Computed values

Crystal, Space group, Case, Theory, Calculated VBM–CBM gap [eV]
Mg15Hf16OsN32, P-4m2, start: r²SCAN, GW (G₀W₀@r2SCAN), 1.76